formula & space group & system & theory & remark & result \\
\hline
orthorhombic LaGaO3 & Pnma & - & HSEsol & - & formation enthalpy -2.9 eV/atom \\
InSbSe & P2$_{1}$/m & - & r2SCAN+rVV10 & - & volume per atom 33 Å³/atom \\
La$_{2}$Rh$_{2}$Au & Cmmm & - & RPBE & - & E$_{ads}$(N) from RPBE 0.35 eV \\
Ba3Sr2Ta4O15 & P-3m1 & - & DFT (r2SCAN) & - & total magnetic moment per atom 0.0 μ_B/atom \\
CaTi$_{2}$Rh$_{3}$ & P4/mmm & - & DFT (r2SCAN) & - & bulk modulus K 132 GPa \\
Cu$_{5}$Au$_{6}$ & I4/mmm & - & DFT (r2SCAN) & - & total magnetic moment per atom 0.0 μ_B/atom \\
CuHg$_{2}$AlSe$_{4}$ & I$\bar{4}$ & - & r2SCAN+rVV10 & - & minimum site-exchange energy of two unlike atoms 0.24 eV \\
CsCl-type ScMg & - & - & DFT (r2SCAN) & - & formation enthalpy 0.0 eV/atom \\
SrCu$_{3}$Ga$_{2}$ & Cmcm & - & DFT (r2SCAN) & - & shear elastic modulus 35 GPa; E 91 GPa \\
calcite-type scandium borate & - & neutral Vac$_{\mathrm{O}}$ defect & hybrid DFT (HSE06) & - & total magnetic moment change ΔM upon vacancy formation 0.00 μ_B \\
ZnC4N2H14Br4 & P21/c & - & G₀W₀@r2SCAN & - & calculated QP gap at the G0W0 level 5.43 eV \\
C16 Zr$_{2}$Rh & - & - & DFT (r2SCAN) & - & volume per atom 20 Å³/atom \\
hexagonal tantalum diboride & - & (10$\bar{1}$1) slab & DFT (r2SCAN) & on (10−11), with the saddle 0.05 eV below the gas & E$_{a}$(H$_{2}$O(g) dissociative adsorption, r2SCAN) 0.00 eV \\
simmonsite Na$_{2}$LiAlF$_{6}$ & - & - & r2SCAN+rVV10 & - & particle elongation (Gibbs–Wulff construction) 1; flatness of the Wulff polyhedron 1; surface area fraction of the dominant form on the equilibrium crystal shape 22 %; mean specific surface energy of the Wulff polyhedron 0.72 J m-2; E$_{f}$ of a 5 nm nanoparticle -3.414 eV/atom; sphericity Ψ of the equilibrium particle shape 0.954 \\
Dy$_{12}$Ge$_{5}$S$_{28}$ & P1 & (1$\bar{1}$0) slab & r2SCAN+rVV10 & - & surface energy γ 0.8 J m-2 \\
BaZrN$_{2}$ & P4/nmm & - & hybrid DFT (HSE06) & - & Heyd–Scuseria–Ernzerhof (HSE06) bulk modulus B 109 GPa; HSE06 shear modulus G 44 GPa; Young's modulus E from the HSE06 hybrid functional 117 GPa \\